[r2SCAN+rVV10 with HSE06 band edges] Pb-terminated lead titanate (100) covered by rhodium (001): electron injection barrier = 1.45 eV
[r2SCAN+rVV10 with HSE06 band edges] CdZnTe₂ (100) [zincblende (110)]/InGaSb₂ (100) [zincblende (110)] stack: valence band offset (film relative to the substrate) = -0.758 eV, conduction band offset (film relative to the substrate) = 0.659 eV
[r2SCAN+rVV10] cubic lanthanum (100) grown on Zr₅Al₃C (101̄0): interfacial work of separation = 2.21 J/m², shortest interatomic distance across the interface = 2.97 Å, work function difference (film minus the substrate) = -1.88 eV
[r2SCAN+rVV10 with HSE06 band edges] distrontium silicide (100)/zinc oxide (101̄0) stack: valence band offset (film relative to the substrate) = 2.53 eV, conduction band offset (film relative to the substrate) = 0.802 eV
[r2SCAN with HSE06 band edges] molybdenum/cadmium selenide (0001̄) interface (remark: this method failed a lab check: a barrier's change between two contacts on one III–V crystal; this method failed a lab check: a barrier's change between two nitrides or other such compounds on Si or Ge): electron injection barrier = 0.260 eV, hole injection barrier = 1.15 eV
[r2SCAN+rVV10] gold (111) grown on strontium metaantimonate (101̄1), fit 4: shortest interatomic distance across the interface = 2.30 Å, interface dipole potential step ΔV = -0.238 eV
[r2SCAN+rVV10] palladium silicide (101̄0) grown on titanium disilicide (001) (Cmcm): interfacial work of separation = 3.45 J/m², shortest interatomic distance across the interface = 2.28 Å, work function difference (film minus the substrate) = 0.0874 eV
[r2SCAN+rVV10] P63/mmc Mg(10-10) on I-42m Cu2ZnGeS4(103), fit 3: shortest interatomic distance across the interface = 2.40 Å, interface dipole potential step ΔV = -0.984 eV
[r2SCAN] tetragonal AlZn₂Zr₂ [I4/mmm, tetragonal]: mass per unit volume = 6.37 g/cm^3, energy above the convex hull of competing phases = 91 meV/atom, cohesive energy (E_coh) = 3.94 eV atom⁻¹, Fermi-level density of states = 0.51 per eV per atom
[r2SCAN+rVV10] silver (111) grown on tetrapalladium sulfide (110), fit 3: interfacial work of separation = 2.73 J/m², shortest interatomic distance across the interface = 2.61 Å, work function difference (film minus the substrate) = -0.171 eV
[r2SCAN] orthorhombic AuCu₅ [Cmmm, orthorhombic]: V/N = 13 Å³/atom
[r2SCAN+rVV10 with HSE06 band edges] film of holmium monotelluride (100) on cuprous oxide (111) (remark: this method failed a lab check: a barrier's change between two metals on one substrate; 4f levels left out): electron injection barrier = 0.813 eV, hole injection barrier = 1.14 eV
[r2SCAN+rVV10] potassium fluoride (100) grown on cubic strontium zirconate (100): interfacial work of separation = 0.800 J/m², shortest interatomic distance across the interface = 2.27 Å, interface dipole potential step ΔV = -2.58 eV
[r2SCAN+rVV10] lithium zinc phosphide (110) grown on Sb₂AsS₂ (201̄): interfacial work of separation = 0.531 J/m², shortest interatomic distance across the interface = 2.64 Å, interface dipole potential step ΔV = -0.114 eV
[r2SCAN+rVV10] HfSiS (001) grown on boron phosphide (110): shortest interatomic distance across the interface = 3.27 Å, interface dipole potential step ΔV = -0.367 eV
[r2SCAN+rVV10] indium (101) grown on AlB2-type yttrium disilicide (101̄0): interfacial work of separation = 1.31 J/m², shortest interatomic distance across the interface = 2.72 Å, work function difference (film minus the substrate) = -0.556 eV
[r2SCAN+rVV10] potassium tetrachloropalladate(II) (001) grown on silica (001) (P4₁2₁2): interfacial work of separation = 0.930 J/m², shortest interatomic distance across the interface = 2.12 Å, interface dipole potential step ΔV = -4.77 eV
[r2SCAN+rVV10] platinum (111) grown on strontium zinc oxide (001): shortest interatomic distance across the interface = 2.07 Å, interface dipole potential step ΔV = 1.84 eV
[r2SCAN+rVV10] zirconium (0001) grown on boron (101̄1): shortest interatomic distance across the interface = 2.24 Å, interface dipole potential step ΔV = 0.0236 eV
[r2SCAN] cubic OSc₃Sn [Pm3̄m, cubic]: modulus of rigidity = 33 GPa, Young's modulus of elasticity = 90 GPa
[r2SCAN+rVV10] Bi₂Se₃O₁₀ (100) grown on strontium fluoride (111): interfacial work of separation = 0.444 J/m², shortest interatomic distance across the interface = 2.08 Å, interface dipole potential step ΔV = 1.02 eV
[r2SCAN+rVV10 with HSE06 band edges] orthorhombic strontium zirconate (001)/AlInAs₂ (112) [zincblende (110)] stack: valence band offset (film relative to the substrate) = -3.60 eV, conduction band offset (film relative to the substrate) = 0.309 eV
[r2SCAN+rVV10] copper gallium diselenide (101) grown on barium stannate (110): interfacial work of separation = 0.652 J/m², shortest interatomic distance across the interface = 1.92 Å, interface dipole potential step ΔV = 0.445 eV
[r2SCAN] Ni6GeSi [P4/mmm]: magnetization M = 0.0 μB/atom